Formula  Space group  System  Method  Remark  Result
free-standing ZrO$_2$ slab (parent phase: monoclinic P21/c, orientation: ($\bar{1}$01), cation layers: 8)  -  35 Å² surface cell, 1 HCl added to each of the top and bottom faces  r²SCAN on r²SCAN+rVV10 geometries  not checked against measurements  γ$_{surf}$ (mean of both faces, relative to the crystal and free HCl at 0 K) 0.5 J/m²; relative energy (references: bulk monoclinic P21/c and free HCl, 0 K) 126.5 meV per cation; ΔE per adsorbed HCl with respect to the clean film (negative when adsorption is favored) -2.224 eV
NiSi  Pnma  (010) surface, axes: 5.2 × 3.4 × 5.6 Å  RPBE//rev-vdW-DF2  not checked against measurements  γ$_{surf}$ 1.7 J/m²
a free-standing (101) film of 5 cation layers cut from tetragonal (P42/nmc) Hf0.5Zr0.5O2  -  indexed on a 3.6 × 3.6 × 5.2 Å cell, Hf and Zr in alternate planes, in-plane lattice relaxed, with areas as cut, bare  PBEsol on r²SCAN+rVV10 geometries  not checked against measurements  γ$_{surf}$ (mean of both faces) 1.1 J/m²; ΔE$_{tot}$ w.r.t. the bulk P21/c phase 402.3 meV per cation; relative energy of the parent bulk polymorph, referenced to bulk monoclinic P21/c 106.6 meV per cation; absolute value of the vacuum-level discontinuity across the film 0.13 eV
freestanding (100)-oriented HfO$_2$ thin film 6 cation layers thick, cut from the ferroelectric orthorhombic Pca2_1 phase  -  bulk P along [001], NH-substituted surfaces (1 O replaced per 25 Å² on each)  LDA on r²SCAN+rVV10 geometries  not checked against measurements  γ$_{surf}$ (mean of both faces, relative to the crystal and free NH3 and H2O at 0 K) 2.5 J/m²; total energy referenced to the monoclinic (P21/c) bulk crystal and isolated NH$_3$ and H$_2$O at T = 0 K 704.7 meV per cation; relative energy of the parent bulk polymorph, referenced to bulk monoclinic P21/c 48.6 meV per cation; E$_{sub}$ per O replaced by NH (referenced to the clean slab, NH$_3$ consumed, H$_2$O formed, negative if favored) 0.922 eV
VSi2  P6222  (10-12) surface, outer planes as cut: V/VSi/Si/Si2 at depths of 0.0/0.4/0.8/1.2 Å  r²SCAN+rVV10//rev-vdW-DF2  not checked against measurements  γ$_{surf}$ (at mid-range chemical potentials) 3.1 J/m²
Ni2 Si1(101) slab  Pnma, no. 62  outer planes as cut: Si/Si/Ni/Ni at depths of 0.0/0.8/1.1/1.4 Å, axes: 5.0 × 3.7 × 7.0 Å  r²SCAN+rVV10//rev-vdW-DF2  not checked against measurements  γ$_{surf}$ (at mid-range chemical potentials) 2.4 J/m²
Rh2Si  Pnma  (100) surface, outer planes as cut: Si/Rh/Rh/Rh at depths of 0.0/0.3/1.1/1.3 Å, axes: 5.5 × 3.9 × 7.4 Å  RPBE//rev-vdW-DF2  not checked against measurements  γ$_{surf}$ 2.0 J/m²
brookite TiO$_2$(001) (Pbca, free-standing slab, 6 cation layers)  -  indices w.r.t. 9.2×5.4×5.1 Å cell, O swapped for 2 F on both sides, 1× per side per 50 Å²  LDA on r²SCAN+rVV10 geometries  not checked against measurements  γ$_{surf}$ (mean of both faces, relative to the crystal and free HF and H2O at 0 K) 0.6 J/m²; oxygen-to-fluorine substitution energy of the bare film per O replaced by 2 F (reactant HF, byproduct H$_2$O, negative if favorable) -2.162 eV; absolute value of the vacuum-level discontinuity across the film 0.00 eV
Si2 Ta1(10$\bar{1}$1) slab  P6$_4$22, no. 181  outer planes as cut: TaSi/Si/Si/Si at depths of 0.0/0.5/1.1/1.2 Å  rev-vdW-DF2  not checked against measurements  γ$_{surf}$ (at mid-range chemical potentials) 2.4 J/m²; γ$_{surf}$ (Si-poor limit) 2.5 J/m²; γ$_{surf}$ (Si-rich limit) 2.4 J/m²
free-standing α-Al$_2$O$_3$ in the corundum structure (R$\bar{3}$c, (11$\bar{2}$0) slab, thickness = 6 cation layers)  -  planes indexed in a 4.8 × 4.8 × 13.0 Å lattice, strained by -2% along both in-plane axes, bare surfaces  LDA on r²SCAN+rVV10 geometries  not checked against measurements  γ$_{surf}$ (mean of both faces, relative to the equally strained crystal) 2.5 J/m²; energy relative to the bulk α (corundum, R-3c) phase without strain 457.3 meV per cation; energy of the equally strained crystal that it was cut from relative to the bulk α (corundum, R-3c) phase without strain 20.4 meV per cation; absolute value of the vacuum-level discontinuity across the film 0.00 eV
Pbcn SnO$_2$ (110) slab model (α-PbO$_2$ prototype, 6 cation layers, no substrate)  -  indices defined for lattice constants 4.7, 5.7, 5.2 Å, nothing adsorbed  r²SCAN on r²SCAN+rVV10 geometries  not checked against measurements  γ$_{surf}$ (mean of both faces) 1.5 J/m²; total energy referenced to the bulk rutile structure (space group P42/mnm) 354.7 meV per cation; total energy of the uncleaved crystal relative to that of bulk rutile (space group P42/mnm) 50.4 meV per cation; absolute value of the vacuum-level discontinuity across the film 0.00 eV
Rh1 Si1(111) slab  Pnma, no. 62  outer planes as cut: Si/Rh/Si2/Rh at depths of 0.0/0.2/0.3/0.4 Å, axes: 5.6 × 3.1 × 6.4 Å  optB88-vdW//rev-vdW-DF2  not checked against measurements  γ$_{surf}$ (at mid-range chemical potentials) 1.8 J/m²